Computed values

Task: estimate the harmonic transition-state theory on rev-vdW-DF2 result for the reaction AlH2(iPr-amd)* → AlH2* + iPr-amd* on Al/Co-terminated CoAl(110) (iPr-amd: N,N'-diisopropylacetamidinate) (remark: this method missed its lab check on barriers; only an estimate, as no saddle converged; further bonds break past the saddle).
Answer: log10 of the forward rate constant in s⁻¹ (200 °C) -22.4, log10 of the forward rate constant in s⁻¹ (300 °C) -16.1, log10 of the forward rate constant in s⁻¹ (400 °C) -11.8, log10 of the backward rate constant in s⁻¹ (300 °C, per site at unit coverages) -3.9 and log10 of the reaction probability per collision from the gas (300 °C) -0.6

Q: What does harmonic transition-state theory on rev-vdW-DF2 give for the reaction of adsorbed Mo(CH2CHCH2) with adsorbed O to give adsorbed Mo and adsorbed CH2CH(CH2)O on the (111) surface of molybdenum (remark: this method missed its lab check on barriers; the saddle has no imaginary mode on a rigid slab; the saddle is only one stage's, and another may be higher; DFT didn't follow the whole path)?
A: The log10 of the forward rate constant in s⁻¹ (200 °C, per site at unit coverages) is -10.2, the log10 of the forward rate constant in s⁻¹ (300 °C, per site at unit coverages) is -6.3, the log10 of the forward rate constant in s⁻¹ (400 °C, per site at unit coverages) is -3.6 and the log10 of the backward rate constant in s⁻¹ (300 °C, per site at unit coverages) is 7.3.

Task: estimate the harmonic transition-state theory on rev-vdW-DF2 result for *MoO2(NH2) → *MoO2 + *NH2 on β-Mo2N(001) (Mo/N-terminated) (remark: this method missed its lab check on barriers).
Answer: log10 of the forward rate constant in s⁻¹ (200 °C) 6.3, log10 of the forward rate constant in s⁻¹ (300 °C) 7.5, log10 of the forward rate constant in s⁻¹ (400 °C) 8.4 and log10 of the backward rate constant in s⁻¹ (300 °C, per site at unit coverages) 7.1

Q: What does harmonic transition-state theory on optB88-vdW//rev-vdW-DF2 give for the reaction Si2H6* → 2 SiH3* on Si-terminated C49-TiSi2(021) (axes a < c < b) (remark: the same calculation in rev-vdW-DF2 missed its lab check on barriers; the path may rise further; only an estimate, as no saddle converged; further bonds break past the saddle)?
A: The log10 of the forward rate constant in s⁻¹ (200 °C) is 10.5, the log10 of the forward rate constant in s⁻¹ (300 °C) is 10.8, the log10 of the forward rate constant in s⁻¹ (400 °C) is 11.0, the log10 of the backward rate constant in s⁻¹ (300 °C, per site at unit coverages) is -1.2 and the log10 of the reaction probability per collision from the gas (300 °C) is -2.0.

Q: What does harmonic transition-state theory on r2SCAN+rVV10//rev-vdW-DF2 give for the surface reaction CCHCHCHCCHC* + O* ⟶ CCHCCHCHCC* + OH* on the Ru(10-11) slab (remark: the same calculation in rev-vdW-DF2 missed its lab check on barriers)?
A: The log10 of the forward rate constant in s⁻¹ (200 °C, per site at unit coverages) is -5.2, the log10 of the forward rate constant in s⁻¹ (300 °C, per site at unit coverages) is -2.0, the log10 of the forward rate constant in s⁻¹ (400 °C, per site at unit coverages) is 0.2 and the log10 of the backward rate constant in s⁻¹ (300 °C, per site at unit coverages) is 3.1.

Task: estimate the harmonic transition-state theory on optB88-vdW//rev-vdW-DF2 result for the bond-breaking step that turns adsorbed Al(CH3)2F into adsorbed Al(CH3)2 plus fluorine adatom on Al/Ir-terminated IrAl(110) (remark: the same calculation in rev-vdW-DF2 missed its lab check on barriers).
Answer: log10 of the forward rate constant in s⁻¹ (200 °C) 0.4, log10 of the forward rate constant in s⁻¹ (300 °C) 2.7, log10 of the forward rate constant in s⁻¹ (400 °C) 4.2, log10 of the backward rate constant in s⁻¹ (300 °C, per site at unit coverages) 10.2 and log10 of the reaction probability per collision from the gas (300 °C) 0.0

Task: estimate the harmonic transition-state theory on r2SCAN+rVV10//rev-vdW-DF2 result for the formation of Al(CH3CH(CH2)CH3)2* and CH3CH(CH2)CH3* from Al(CH3CH(CH2)CH3)3* on the Al3Sc(111) slab with both Al and Sc in the terminating layer (remark: the same calculation in rev-vdW-DF2 missed its lab check on barriers).
Answer: log10 of the forward rate constant in s⁻¹ (200 °C) 9.1, log10 of the forward rate constant in s⁻¹ (300 °C) 9.5, log10 of the forward rate constant in s⁻¹ (400 °C) 9.8, log10 of the backward rate constant in s⁻¹ (300 °C, per site at unit coverages) 5.1 and log10 of the reaction probability per collision from the gas (300 °C) 0.0

Q: What does harmonic transition-state theory on rev-vdW-DF2 give for Al–Cl bond scission on Al-terminated Al3Ta(110) (*Al(CH3CH(CH2)CH3)Cl2 → *Al(CH3CH(CH2)CH3)Cl + *Cl) (remark: this method missed its lab check on barriers)?
A: The log10 of the forward rate constant in s⁻¹ (200 °C) is 7.6, the log10 of the forward rate constant in s⁻¹ (300 °C) is 8.6, the log10 of the forward rate constant in s⁻¹ (400 °C) is 9.3, the log10 of the backward rate constant in s⁻¹ (300 °C, per site at unit coverages) is 11.9 and the log10 of the reaction probability per collision from the gas (300 °C) is 0.0.

Task: estimate the harmonic transition-state theory on rev-vdW-DF2 result for the reaction Rh(CO)* → Rh* + CO* on Rh(211) (remark: this method missed its lab check on barriers).
Answer: log10 of the forward rate constant in s⁻¹ (200 °C) 10.4, log10 of the forward rate constant in s⁻¹ (300 °C) 10.9, log10 of the forward rate constant in s⁻¹ (400 °C) 11.2 and log10 of the backward rate constant in s⁻¹ (300 °C, per site at unit coverages) 10.4

Q: What does harmonic transition-state theory on optB88-vdW//rev-vdW-DF2 give for the dissociation of adsorbed H2O into adsorbed OH and H on Ni(111) (remark: the same calculation in rev-vdW-DF2 missed its lab check on barriers)?
A: The log10 of the forward rate constant in s⁻¹ (200 °C) is 4.0, the log10 of the forward rate constant in s⁻¹ (300 °C) is 5.4, the log10 of the forward rate constant in s⁻¹ (400 °C) is 6.4, the log10 of the backward rate constant in s⁻¹ (300 °C, per site at unit coverages) is 2.3 and the log10 of the reaction probability per collision from the gas (300 °C) is -5.7.

Task: estimate the harmonic transition-state theory on r2SCAN+rVV10//rev-vdW-DF2 result for the reaction HBr* → Br* + H* on Si-terminated ZrSi2(021) (axes c < a < b) (remark: the same calculation in rev-vdW-DF2 missed its lab check on barriers; the saddle is mainly another motion than the bond's breaking).
Answer: log10 of the forward rate constant in s⁻¹ (200 °C) 12.3, log10 of the forward rate constant in s⁻¹ (300 °C) 12.5, log10 of the forward rate constant in s⁻¹ (400 °C) 12.6, log10 of the backward rate constant in s⁻¹ (300 °C, per site at unit coverages) -6.5 and log10 of the reaction probability per collision from the gas (300 °C) -0.2

Q: What does harmonic transition-state theory on optB88-vdW//rev-vdW-DF2 give for Cp–SiH bond cleavage in adsorbed cyclo[CH(SiH)CHCHCHCH] on Si-terminated tetragonal MoSi2(112) (both fragments adsorbed) (remark: the same calculation in rev-vdW-DF2 missed its lab check on barriers; the surface itself rearranges; the saddle has no imaginary mode on a rigid slab)?
A: The log10 of the forward rate constant in s⁻¹ (200 °C) is 8.1, the log10 of the forward rate constant in s⁻¹ (300 °C) is 9.4, the log10 of the forward rate constant in s⁻¹ (400 °C) is 10.3 and the log10 of the backward rate constant in s⁻¹ (300 °C, per site at unit coverages) is 10.7.

Q: What does harmonic transition-state theory on r2SCAN+rVV10//rev-vdW-DF2 give for the reaction Ir(CH2CHCH2)2* → Ir(CH2CHCH2)* + CH2CHCH2* on Ir(111) (remark: the same calculation in rev-vdW-DF2 missed its lab check on barriers; the saddle is mainly another motion than the bond's breaking)?
A: The log10 of the forward rate constant in s⁻¹ (200 °C) is 6.4, the log10 of the forward rate constant in s⁻¹ (300 °C) is 7.5, the log10 of the forward rate constant in s⁻¹ (400 °C) is 8.3 and the log10 of the backward rate constant in s⁻¹ (300 °C, per site at unit coverages) is 4.5.

Task: estimate the harmonic transition-state theory on rev-vdW-DF2 result for the bond-breaking step that turns adsorbed CH2NH into adsorbed CHNH plus hydrogen adatom on Al/Ni-terminated NiAl(110) (remark: this method missed its lab check on barriers).
Answer: log10 of the forward rate constant in s⁻¹ (200 °C) 9.6, log10 of the forward rate constant in s⁻¹ (300 °C) 10.2, log10 of the forward rate constant in s⁻¹ (400 °C) 10.7, log10 of the backward rate constant in s⁻¹ (300 °C, per site at unit coverages) 8.3 and log10 of the reaction probability per collision from the gas (300 °C) 0.0

Q: What does harmonic transition-state theory on rev-vdW-DF2 give for *CH3CHCH2 → *CH3CCH2 + *H on RuAl(100) (Al-terminated) (remark: this method missed its lab check on barriers)?
A: The log10 of the forward rate constant in s⁻¹ (200 °C) is 3.1, the log10 of the forward rate constant in s⁻¹ (300 °C) is 4.7, the log10 of the forward rate constant in s⁻¹ (400 °C) is 5.9, the log10 of the backward rate constant in s⁻¹ (300 °C, per site at unit coverages) is 7.2 and the log10 of the reaction probability per collision from the gas (300 °C) is -5.1.

Task: estimate the harmonic transition-state theory on r2SCAN+rVV10//rev-vdW-DF2 result for the reaction CH2CH* → C2H2* + H* on Ru/Si-terminated CsCl-type RuSi(110) (remark: the same calculation in rev-vdW-DF2 missed its lab check on barriers).
Answer: log10 of the forward rate constant in s⁻¹ (200 °C) 4.1, log10 of the forward rate constant in s⁻¹ (300 °C) 5.7, log10 of the forward rate constant in s⁻¹ (400 °C) 6.8 and log10 of the backward rate constant in s⁻¹ (300 °C, per site at unit coverages) 9.1